Computed values

r2SCAN gives an O atom (bonded to 2 In and 1 Zn at 1.94 to 2.07 Å) in amorphous InGaZnO4 of low density (5.53 g/cm³) (defect-free, quenched sample 2) (remark: such values missed their lab check; a learned potential made the glass) a ¹⁷O C_Q of 5.39 MHz and a ηQ of 0.35. HSE06 on r2SCAN geometries predicts that an O atom (bonded to 4 Zn; 3.96 Å from the defect) at an O vacancy holding one H (charge -1; as H on metal; the missing O was bonded to 4 Zn; nearest metals Zn at 1.8 Å, Zn at 1.9 Å, Zn at 2.2 Å, Zn at 2.8 Å and Zn at 3.4 Å) in amorphous oxide of In and Zn in the atomic ratio 1:5 (remark: such values missed their lab check; a learned potential made the glass; it may ionize in a larger cell; metals trap two of the electrons, and in HSE06 such forms are almost never as stable as charge +1) has a ¹⁷O C_Q of -2.14 MHz. LAK on r2SCAN geometries predicts that an O atom (bonded to 2 In and 2 Ga at 1.80 to 2.29 Å) in amorphous phase of In-Ga-Zn-O with 2:2:1 cation stoichiometry (quenched, defect-free, sample ID 4) (remark: such values missed their lab check; a learned potential made the glass) has a ¹⁷O C_Q of -3.55 MHz. LAK on r2SCAN geometries gives an O atom (bonded to 2 In, 1 Ga and 1 Zn; 2.88 Å from the defect) at interstitial H (charge -1; as H on metal; nearest metals In at 1.8 Å, Ga at 2.6 Å, Zn at 2.7 Å, Zn at 2.7 Å and In at 2.7 Å) in amorphous phase of In-Ga-Zn-O with 2:1:1 cation stoichiometry (remark: such values missed their lab check; a learned potential made the glass; usually not the lowest form at this charge; includes a lasting rearrangement of the glass; the sign means little, as η is near 1) a ¹⁷O C_Q of 2.75 MHz. LAK on r2SCAN geometries predicts that an O atom (bonded to 4 In; 3.72 Å from the defect) (the higher in coupling of 2 such) at interstitial H (charge -1; as a hydroxyl; nearest metals In at 2.7 Å, In at 2.7 Å, Ga at 2.9 Å, In at 3.0 Å and In at 3.0 Å) in amorphous In-Ga oxide (In:Ga = 1:1) (remark: such values missed their lab check; a learned potential made the glass; metals trap two of the electrons, and in HSE06 such forms are almost never as stable as charge +1) has a ¹⁷O C_Q of -0.98 MHz. LAK on r2SCAN geometries predicts that an O atom (neighbours In at 2.08 Å (which has 5 O), In at 2.17 Å (5 O), In at 2.31 Å (6 O), In at 2.42 Å (6 O); 2.47 Å from the defect) at an O vacancy (charge +2; the missing O was bonded to 4 In; nearest metals In at 2.3 Å, In at 2.4 Å, In at 2.4 Å, In at 2.8 Å and In at 3.4 Å) in amorphous phase of In-Ga-Zn-O with 10:1:1 cation stoichiometry (remark: such values missed their lab check; a learned potential made the glass) has a ¹⁷O C_Q of 2.51 MHz and a ηQ of 0.38. r2SCAN predicts that an O atom (bonded to 2 In, 1 Ga and 1 Zn; 3.18 Å from the defect) at an O vacancy holding two H (charge 0; as two H on metals; the missing O was bonded to 2 In and 2 Zn; nearest metals Zn at 2.1 Å, Zn at 2.2 Å, In at 2.2 Å, In at 2.5 Å and Zn at 3.5 Å) in amorphous phase of In-Ga-Zn-O with 1:1:2 cation stoichiometry (remark: such values missed their lab check; a learned potential made the glass) has a ¹⁷O C_Q of -1.67 MHz and a ηQ of 0.40. HSE06 on r2SCAN geometries gives an O atom (bonded to 2 In and 1 Ga; to 3 In and 1 Ga without the defect; 3.62 Å from the defect) at interstitial H (charge -1; as H on metal; nearest metals In at 1.8 Å, In at 2.1 Å, In at 3.1 Å, In at 3.5 Å and In at 3.7 Å) in amorphous oxide of In and Ga in the atomic ratio 3:1 (remark: such values missed their lab check; a learned potential made the glass; usually not the lowest form at this charge) a ¹⁷O C_Q of 4.69 MHz. LAK on r2SCAN geometries gives an O atom (bonded to 2 In and 1 Ga; 3.20 Å from the defect) at an O vacancy (charge 0; the missing O was bonded to 2 In and 1 Zn; nearest metals In at 2.0 Å, Zn at 2.1 Å, In at 2.6 Å, In at 2.7 Å and Ga at 3.4 Å) in amorphous phase of In-Ga-Zn-O with 3:1:1 cation stoichiometry (remark: such values missed their lab check; a learned potential made the glass; it may ionize in a larger cell) a ¹⁷O C_Q of 4.34 MHz. LAK on r2SCAN geometries predicts that an O atom (bonded to 4 In; 3.11 Å from the defect) at an O vacancy holding one H (charge +1; as H on metal; the missing O was bonded to 4 In; nearest metals In at 2.0 Å, In at 2.2 Å, In at 2.8 Å, In at 3.0 Å and In at 3.6 Å) in amorphous oxide of In and Zn in the atomic ratio 5:1 (remark: such values missed their lab check; a learned potential made the glass) has a ¹⁷O C_Q of 2.20 MHz. r2SCAN gives an O atom (bonded to 2 In and 2 Zn; 3.50 Å from the defect) at interstitial H (charge -1; as a hydroxyl; nearest metals Zn at 2.3 Å, Ga at 2.5 Å, Zn at 2.6 Å, In at 2.8 Å and Zn at 2.9 Å) in amorphous phase of In-Ga-Zn-O with 4:2:3 cation stoichiometry (remark: such values missed their lab check; a learned potential made the glass; it may ionize in a larger cell; metals trap two of the electrons, and in HSE06 such forms are almost never as stable as charge +1; includes a lasting rearrangement of the glass) a ¹⁷O C_Q of 4.34 MHz and a ηQ of 0.26.